Within r2SCAN, tetragonal LaCdSnSb (#129) is found to have a heat of formation of -0.65 eV/atom.
rhombohedral GaRhO3 (#148) was studied in r2SCAN, where its dimensionless Fröhlich parameter α (electrons) equals 1.03, its electron Fröhlich polaron binding energy E_pol equals 69.0 meV, its dimensionless Fröhlich parameter α (holes) equals 2.62, its Fröhlich polaron binding energy for holes equals 179.9 meV, its mean longitudinal optical phonon energy ħω_LO equals 66 meV and its high-frequency relative permittivity used in polaron modelling equals 6.71.
When PtO2 (P-3m1) is measured, the density is 10.2 g/cm³. Within HSE06, β-PtO2 (Pnnm) is found to have a theoretical lowest direct bandgap of 2.04 eV, a density ρ of 11.90 g/cc and an E_compound − E_competing phases of -126 meV per atom.
Within PBEsol, for the best-conducting or the mean polarisation, trigonal InSnTe (#156) (wavelength: 300, thickness: 10) is found to have a lowest plasmon energy ħω_p (highest-conductivity or averaged polarization) of 13.32 eV.
Na2ZrS3 (C2/m) was studied in r2SCAN+rVV10, where its density ρ equals 3.12 g/cc and its crystal binding energy relative to isolated atoms equals 4.64 eV/atom.
Within r2SCAN+rVV10, monoclinic Li2SeCl6 (#5) is found to have a heat of formation of -1.19 eV/atom.
orthorhombic Mg3Pt2AuH3 (#47) was studied in r2SCAN, where its V/N equals 12.2 A^3/atom.
defect chalcopyrite Hg2GeSe4 (I-4) was studied in r2SCAN with spin-orbit coupling, where its linear spin-splitting coefficient at the valence band maximum (r2SCAN) equals 0.04 eV Å and its valence-band-edge valley splitting calculated with r²SCAN equals 0.000 meV.
Within r2SCAN, V4AlGeC2 (P-6m2) is found to have a heat of formation of -0.56 eV/atom.
Within r2SCAN, SrMn2Bi2 (P-3m1) is found to have a net spin moment of 0.00 μ_B/atom.
tetragonal RbNaO (#129) was studied in r2SCAN+rVV10 with independent particles and HSE06's gap, at 589 nm, where its refractive-index anisotropy Δn at 589 nm (when below the direct energy gap) equals 0.025 and its index of refraction at λ = 589 nm (if hν is below the direct bandgap) equals 1.78.
Within r2SCAN+rVV10, trigonal LaOsI (#164) is found to have a net spin moment of 0.00 μ_B/atom.